Q: What does r2SCAN+rVV10 give for K4U3PuS8 (space group R-3m)?
A: The Bader partial charge averaged over K sites is 0.80 e, the Bader partial charge averaged over U sites is 1.94 e, the Bader partial charge averaged over Pu sites is 1.71 e and the Bader partial charge averaged over S sites is -1.34 e.

Task: estimate the r2SCAN result for Rh5GaAl4 (space group P4/mmm, #123).
Answer: Al 3p PDOS per atom integrated over occupied states 2.0 and centre of gravity of the occupied Al 3p states with respect to the Fermi energy -4.90 eV